Ru (Fm-3m), (111) surface, 6.6 Å film
functional: LDA
vacuum work function: 5.41 eV
experimental value: Ru (hcp, P63/mmc): work function 4.71 eV (298 K)